Task: estimate the PBEsol result for a germanium-for-arsenic substitution (GeAs) (site 1 of 4) in Al₄As₄CdSe [No. 160] (1 out of 16) (remark: doubtful: the moment doesn't fit the electron count, so bands are partly filled on this k-mesh).
Answer: net spin moment of the cell 0.556 μB and largest spin moment on one atom 0.122 μB

Q: What does PBEsol give for a neutral germanium monovacancy (VGe) (site 1 of 3) in Ge₃Si₁₀Sn [No. 8] (supercell size: 28 atoms, reference: pure elements) (remark: doubtful)?
A: The defect formation energy is 3.03 eV.

Task: estimate the HSE06 result for the (100) perovskite GaO₃Y surface [No. 62] (11.1 Å thin film).
Answer: computed smallest direct gap 4.363 eV

Q: What does r²SCAN give for ScIn3Zn2N2 [Amm2]?
A: The density of states within about 0.4 eV of the Fermi level is 0.284 states/eV per atom.